Calculated properties

crystal  symmetry  theory  result
TlHgF3  Pnma  r2SCAN meta-GGA  volumetric mass density 8.57 g/cm^3; energy relative to the most stable decomposition products 23 meV per atom; cohesive energy per atom 2.77 eV/atom
Mn$_{4}$Fe$_{2}$AlSi  No. 115  r²SCAN+rVV10  E$_{f}$ -0.2 eV/atom